Task: estimate the r²SCAN+SOC result for Sc2Ni2GeSi (P-6m2) (on the lattice of Nd2Ni2GeSi).
Answer: electronic density of states near the Fermi level (within about 0.2 eV) 0.976 states/eV per atom

Q: What does DFT-r2SCAN give for Pb3SiGe4 (#38) (remark: without LO-TO splitting)?
A: The highest optical phonon frequency at Γ is 307 cm⁻¹.

Task: estimate the PET-OMAD-S+D3(BJ) (machine-learned potential) result for CdPb2I6 (#162) (-2.25% (0001) biaxial strain, out-of-plane dimension fixed).
Answer: ΔE vs. the undeformed cell 5.359 meV per atom and average of the two in-plane principal stresses (tension taken as positive) -1.107 GPa

Task: estimate the DFT-HSE06 result for Hf3Mg2GeO10 (#8) (remark: doubtful: it includes the strain energy of another functional's geometry).
Answer: E_mix (ref. MgGe2O5 and MgHf2O5, both Cmcm) 27.85 meV per atom

Q: What does r²SCAN+rVV10 give for 1T-VSe2 ([0001] axis strained by +2%, remaining dimensions unchanged)?
A: The net magnetic moment μ is 0.36 μB per atom.

Q: What does PBEsol+SOC give for Hf2IrCu (Fm-3m)?
A: The electronic density of states near the Fermi level (within about 0.2 eV) is 0.683 states/eV per atom.

Q: What does DFT-PBEsol give for ZrSi7 (#225)?
A: The formation enthalpy is 0.05 eV per atom.

When CdS (greenockite, hexagonal, P63mc) at ambient pressure is measured, the density is 4.82 g/cm³. When CdS (wurtzite, P63mc) at ambient pressure is measured, a = 4.137 Å (300 K).
Q: What does DFT-r2SCAN give for wurtzite CdS (#186) (under 3 GPa)?
A: The lattice parameter a is 4.105 Å, the lattice constant c is 6.677 Å, the crystallographic density D_x is 4.923 g/cm3, the mean NN distance is 2.509 Å, the distance from cadmium to the closest atom in its first coordination shell is 2.509 Å and the maximum first-shell Cd–neighbour separation r_max is 2.514 Å.

Q: What does DFT-r2SCAN give for SnCdNaRbCl6 (#146)?
A: The formation enthalpy is -1.60 eV per atom.

Task: estimate the HISS result for Ni2Co2Ru (#166).
Answer: net magnetic moment μ 1.45 μB per atom

Q: What does r²SCAN+rVV10 give for MnCd2S3 (#186) (+1% isotropic strain within the (11-20) plane) (remark: not the ground state)?
A: The maximum local spin moment is 4.470 Bohr magnetons.

Task: estimate the TASK result for ordered Mg0.8Zn0.2S (#166).
Answer: conduction-band effective mass 0.45 mₑ